First-principles data

CoNiB2 (space group P21/m), -0.8% uniaxial strain along [001]
functional: PBEsol
V/N: 8 A^3/atom

CrTaTe4 (space group P2/m), +1% uniaxial strain along [010]
functional: rev-vdW-DF2
computed band-gap energy: 0.0 eV